Calculations on In$_4$CaAs$_2$ [C2/m, monoclinic] with r2SCAN yield a mean Ca-site bond distance (CN = 14) of 3.468 Å.